Computed values

monoclinic Ag4GaSn [#12], neutral Sn self-interstitial, 24 atoms per supercell, pure elements as reference / r²SCAN+SOC (remark: doubtful: it includes the strain energy of another functional's geometry) / defect formation energy: 1.37 eV
tetragonal ordered RbMg0.5Zn0.5F3 [#123], neutral Rb monovacancy, 30 atoms per supercell, pure elements as reference / PET-OMat-S (machine-learned potential) / defect formation energy: 5.71 eV
Cd2Hg3Te5 [Cm], neutral Cd vacancy, 30-atom cell, from the pure elements / r²SCAN+rVV10 (remark: doubtful) / defect formation energy: 2.23 eV
CaIrAl4Si2 [P4/mmm], neutral Si-on-Al antisite, 32-atom cell, from the pure elements / OFR2 (remark: doubtful: it includes the strain energy of another functional's geometry) / defect formation energy: 0.72 eV
monoclinic Pd4Au3In2 [#12], neutral In monovacancy, 36 atoms per supercell, pure elements as reference / r2SCAN (remark: doubtful) / defect formation energy: 2.65 eV
ScZr3Sn2 [P-4m2], neutral Zr vacancy (8-fold site), 24-atom cell, from the pure elements / r2SCAN / defect formation energy: 1.10 eV
tetragonal Ni3AgAl4 [#123], neutral Al on the Ag site, 32 atoms per supercell, pure elements as reference / BEEF-vdW (remark: doubtful: it includes the strain energy of another functional's geometry) / defect formation energy: 0.43 eV
tetragonal Ni2ZnAl2 [#127], neutral Al on the Ni site, 30 atoms per supercell, pure elements as reference / HSE06 (remark: doubtful: it includes the strain energy of another functional's geometry) / defect formation energy: 2.16 eV
tetragonal Zn2PBr [#122], neutral Zn monovacancy, 32 atoms per supercell, pure elements as reference / HSE06 (remark: doubtful: it includes the strain energy of another functional's geometry) / defect formation energy: 1.51 eV
monoclinic Ni5As2 [#15], neutral Ni monovacancy (13-fold site), supercell size: 28 atoms, chemical potential limit: Ni-rich / r²SCAN+rVV10 / defect formation energy: 0.33 eV
cubic Nb6RuAu [#200], neutral Nb monovacancy, 32 atoms per supercell, pure elements as reference / BEEF-vdW (remark: doubtful: it includes the strain energy of another functional's geometry) / defect formation energy: 2.84 eV
tetragonal Rb2WClBr5 [#107], neutral W monovacancy, 36 atoms per supercell, pure elements as reference / PET-MAD-S 1.6 (machine-learned potential) / defect formation energy: 2.10 eV
monoclinic Rb2PdHg2Cl8 [#12], neutral Hg on the Rb site, 26 atoms per supercell, pure elements as reference / r2SCAN / defect formation energy: 4.50 eV
hexagonal Ta4V3 [#191], neutral Ta on the vanadium site, supercell size: 28 atoms, chemical potential limit: V-rich / HSE06 (remark: doubtful: it includes the strain energy of another functional's geometry) / defect formation energy: 0.51 eV
monoclinic Sn2Ge3Si7 [#6], neutral Ge on the Si site (site 4 of 7), 24 atoms per supercell, pure elements as reference / PBEsol / defect formation energy: -0.08 eV
tetragonal Mg2LaZn4 [#139], neutral Mg monovacancy, 28 atoms per supercell, pure elements as reference / PET-OMAD-S (machine-learned potential) / defect formation energy: 0.91 eV